Calculated properties

HfZrSb in I4/mmm; r²SCAN; E_f: -0.7 eV atom⁻¹
CdAlSbSe in No. 160; r²SCAN; E_f: -0.5 eV atom⁻¹